monoclinic BeMg$_3$S$_4$ (Cm, monoclinic) was studied in PBEsol, where its volume per atom equals 20.2 Å^3/atom.